Simulation summary

compound; symmetry; theory; shear modulus [GPa]; Young's modulus [GPa]; Poisson ratio; density [g/cm³]; hydrostatic bulk modulus [GPa]; universal anisotropy index
Y2Zr2O7; Fd-3m; r²SCAN; 96.6; 245; 0.27; 5.43; 177; 0.03